Calculated properties

r2SCAN+rVV10 shifted to the HSE06 gap run on K2Sr3Br8 (C2/m, #12) finished: direct absorption edge (α = 1 μm⁻¹) = 5.87 eV, calculated energy difference ΔE (absorption onset minus band gap) = 0.14 eV, direct absorption edge (α = 10 μm⁻¹) = 6.54 eV, direct-transition absorption coefficient α(589 nm) = 0.00 per μm, ideal solar cell efficiency for a 0.5 μm thick absorber with direct absorption only = 0.0 %